Computed values

Within HISS, hexagonal zirconium monoxide is found to have a density of states N(E) averaged over approximately EF ± 0.4 eV of 0.019 states/eV per atom.
Within PBEsol, Al₁₁Cu₅ (No. 99) is found to have a density of states N(E) averaged over approximately EF ± 0.4 eV of 0.336 states/eV per atom.